a collision-limit estimate on r²SCAN-D4//PBE0-D3(BJ) predicts that the gas-phase reaction BH2(tBu) → BH2 + tBu (remark: not checked against measurements) has a log10 of an upper bound on the high-pressure rate constant in s⁻¹ (200 °C) of -21.2, a log10 of an upper bound on the high-pressure rate constant in s⁻¹ (300 °C) of -14.2 and a log10 of an upper bound on the high-pressure rate constant in s⁻¹ (400 °C) of -9.3.

LAK on r²SCAN geometries predicts that an In atom (neighbours O at 2.09, 2.17, 2.21 and 2.26 Å; nearest metal Zn at 3.01 Å; 2.01 Å from the defect) with the most spin in its sphere at an O vacancy (charge +1; the missing O was bonded to 2 In and 1 Zn; nearest metals In at 2.0 Å, Zn at 2.1 Å, In at 2.2 Å, In at 3.1 Å and In at 3.3 Å) in a-InZnO (In:Zn = 1:1) (remark: a learned potential made the glass; it may ionize in a larger cell; this form is never the stable one in HSE06) has a net s spin on the atom (in its PAW sphere) of 0.115 electrons, a net p spin on the atom (in its PAW sphere) of 0.090 electrons and a net d spin on the atom (in its PAW sphere) of -0.001 electrons.

r2SCAN gives the complex formed by a substitutional Ru dopant and a lattice vacancy (RuCu–VCu) in Cu (ground-state configuration along the migration path) (remark: a rival form or path lies close; the same calculation in PBEsol missed its lab check) a lowest principal value of the elastic dipole (positive if it expands the crystal) of -1.0 eV, a middle principal value of the elastic dipole (positive if it expands the crystal) of -1.0 eV and a highest principal value of the elastic dipole (positive if it expands the crystal) of -0.8 eV.

transition-state theory on r²SCAN+rVV10 gives one H2O molecule in P-doped amorphous SiO2 (PSG) with eight Si atoms for every P atom (simulation cell Si₃₂P₄O₇₄) (diffusion bottleneck of a single cell, in an Si6P1O7 ring, centered 2.32 Å from the closest atom of the guest-free glass, closest contact d(H–O) = 2.05 Å) (remark: not checked against measurements; the glass is a bond-switching model; may hold only below about 10^4 Pa; one of the path's saddles is unconfirmed, so the barrier may be too low; uncertain by an order of magnitude or more; a real film may be far more permeable) a log10 of the permeability in mol/(m s Pa) (that cell's, dilute gas, 25 °C) of -16.2.